Calculated properties

[rev-vdW-DF2] Ir(CH2CHCH2)(CO)3 adsorbed on Ir(211) precovered with 7.7 O per nm², 1.82 nm² cell (remark: an adsorbed state may be short-lived; it may split as it lands): minimum Ir(ads)-Ir(surf) bond distance = 2.72 angstrom, d(C_ads–Ir_surf), shortest = 1.98 angstrom, maximum C-C bond length within the adsorbate = 1.48 angstrom, max. Ir-C bond length (adsorbate) = 2.20 angstrom, max. C-O bond length (adsorbate) = 1.18 angstrom